First-principles data

LDA gives a (11-20)-oriented B4 zinc oxide surface (6.6 Å thick) (remark: doubtful: it includes the strain energy of another functional's geometry) a γ_surf of 1.12 J m-2.